Simulation summary

[r2SCAN shifted to the HSE06 gap] GdZrF7 [P21]: energy at which direct absorption first reaches 1 per micrometre = 8.53 eV, computed absorption edge offset above Eg = 0.08 eV, energy at which direct absorption first reaches 10 per micrometre = 9.15 eV, direct absorption coefficient at 589 nm = 0.00 per μm, ideal solar conversion efficiency of a 0.5 micron thick PV cell without phonon-assisted absorption = 0.0 %
[r2SCAN+rVV10 shifted to the HSE06 gap] CH₃O₃PPb [#148]: energy at which direct absorption first reaches 1 per micrometre = 5.65 eV, computed absorption edge offset above Eg = 0.35 eV, energy at which direct absorption first reaches 10 per micrometre = 6.04 eV, direct absorption coefficient at 589 nm = 0.00 per μm, ideal solar conversion efficiency of a 0.5 micron thick PV cell without phonon-assisted absorption = 0.0 %
[r2SCAN+rVV10 shifted to the HSE06 gap] C₁₂H₁₇KO [#4]: energy at which direct absorption first reaches 1 per micrometre = 4.27 eV, computed absorption edge offset above Eg = 0.39 eV, energy at which direct absorption first reaches 10 per micrometre = 4.35 eV, direct absorption coefficient at 589 nm = 0.00 per μm, ideal solar conversion efficiency of a 0.5 micron thick PV cell without phonon-assisted absorption = 0.0 %
[r2SCAN shifted to the HSE06 gap] PtKIO₆ [#149]: energy at which direct absorption first reaches 1 per micrometre = 3.96 eV, computed absorption edge offset above Eg = 0.04 eV, energy at which direct absorption first reaches 10 per micrometre = 4.34 eV, direct absorption coefficient at 589 nm = 0.00 per μm, ideal solar conversion efficiency of a 0.5 micron thick PV cell without phonon-assisted absorption = 0.0 %
[r2SCAN+rVV10 shifted to the HSE06 gap] cotunnite (PbCl2) [Pnma]: energy at which direct absorption first reaches 1 per micrometre = 4.97 eV, computed absorption edge offset above Eg = 0.16 eV, energy at which direct absorption first reaches 10 per micrometre = 5.07 eV, direct absorption coefficient at 589 nm = 0.00 per μm, ideal solar conversion efficiency of a 0.5 micron thick PV cell without phonon-assisted absorption = 0.0 %
[r2SCAN shifted to the HSE06 gap] TiLiF₅ [#71]: energy at which direct absorption first reaches 1 per micrometre = 6.57 eV, computed absorption edge offset above Eg = 0.46 eV, energy at which direct absorption first reaches 10 per micrometre = 6.89 eV, direct absorption coefficient at 589 nm = 0.00 per μm, ideal solar conversion efficiency of a 0.5 micron thick PV cell without phonon-assisted absorption = 0.0 %
[r2SCAN shifted to the HSE06 gap] BaSnF4 [Amm2]: energy at which direct absorption first reaches 1 per micrometre = 5.45 eV, computed absorption edge offset above Eg = 1.18 eV, energy at which direct absorption first reaches 10 per micrometre = 5.52 eV, direct absorption coefficient at 589 nm = 0.00 per μm, ideal solar conversion efficiency of a 0.5 micron thick PV cell without phonon-assisted absorption = 0.0 %
[r2SCAN shifted to the HSE06 gap] Zn3GaB6PO12 [R3m]: energy at which direct absorption first reaches 1 per micrometre = 5.78 eV, computed absorption edge offset above Eg = 0.04 eV, energy at which direct absorption first reaches 10 per micrometre = 6.86 eV, direct absorption coefficient at 589 nm = 0.00 per μm, ideal solar conversion efficiency of a 0.5 micron thick PV cell without phonon-assisted absorption = 0.0 %
[r2SCAN+rVV10 shifted to the HSE06 gap] C18H20N8O2Pt [P-1]: energy at which direct absorption first reaches 1 per micrometre = 4.41 eV, computed absorption edge offset above Eg = 0.66 eV, energy at which direct absorption first reaches 10 per micrometre = 4.66 eV, direct absorption coefficient at 589 nm = 0.00 per μm, ideal solar conversion efficiency of a 0.5 micron thick PV cell without phonon-assisted absorption = 0.0 %
[r2SCAN shifted to the HSE06 gap] CrLaO₄Cl [#12]: energy at which direct absorption first reaches 1 per micrometre = 3.42 eV, computed absorption edge offset above Eg = 0.55 eV, energy at which direct absorption first reaches 10 per micrometre = 3.68 eV, direct absorption coefficient at 589 nm = 0.00 per μm, ideal solar conversion efficiency of a 0.5 micron thick PV cell without phonon-assisted absorption = 1.8 %
[r2SCAN+rVV10 shifted to the HSE06 gap] C₁₂H₁₀N₂O₄S [#2]: energy at which direct absorption first reaches 1 per micrometre = 3.14 eV, computed absorption edge offset above Eg = 0.08 eV, energy at which direct absorption first reaches 10 per micrometre = 3.27 eV, direct absorption coefficient at 589 nm = 0.00 per μm, ideal solar conversion efficiency of a 0.5 micron thick PV cell without phonon-assisted absorption = 3.0 %
[r2SCAN shifted to the HSE06 gap] Sr₂CaP₂O₈ [#166]: energy at which direct absorption first reaches 1 per micrometre = 7.79 eV, computed absorption edge offset above Eg = 0.38 eV, energy at which direct absorption first reaches 10 per micrometre = 8.18 eV, direct absorption coefficient at 589 nm = 0.00 per μm, ideal solar conversion efficiency of a 0.5 micron thick PV cell without phonon-assisted absorption = 0.0 %
[r2SCAN+U shifted to the HSE06 gap] CaNi₂P₂O₈ [#15]: energy at which direct absorption first reaches 1 per micrometre = 4.95 eV, computed absorption edge offset above Eg = 0.43 eV, energy at which direct absorption first reaches 10 per micrometre = 5.47 eV, direct absorption coefficient at 589 nm = 0.00 per μm, ideal solar conversion efficiency of a 0.5 micron thick PV cell without phonon-assisted absorption = 0.0 %
[r2SCAN+U shifted to the HSE06 gap] BiMg2MnO6 [Cmcm]: energy at which direct absorption first reaches 1 per micrometre = 3.53 eV, computed absorption edge offset above Eg = 0.03 eV, energy at which direct absorption first reaches 10 per micrometre = 3.58 eV, direct absorption coefficient at 589 nm = 0.00 per μm, ideal solar conversion efficiency of a 0.5 micron thick PV cell without phonon-assisted absorption = 1.1 %
[r2SCAN+rVV10 shifted to the HSE06 gap] C9H14N2O6 [P21]: energy at which direct absorption first reaches 1 per micrometre = 5.75 eV, computed absorption edge offset above Eg = 0.00 eV, energy at which direct absorption first reaches 10 per micrometre = 5.97 eV, direct absorption coefficient at 589 nm = 0.00 per μm, ideal solar conversion efficiency of a 0.5 micron thick PV cell without phonon-assisted absorption = 0.0 %
[r2SCAN shifted to the HSE06 gap] LaCmZr₂O₇ [#74]: energy at which direct absorption first reaches 1 per micrometre = 5.10 eV, computed absorption edge offset above Eg = 0.44 eV, energy at which direct absorption first reaches 10 per micrometre = 6.03 eV, direct absorption coefficient at 589 nm = 0.00 per μm, ideal solar conversion efficiency of a 0.5 micron thick PV cell without phonon-assisted absorption = 0.0 %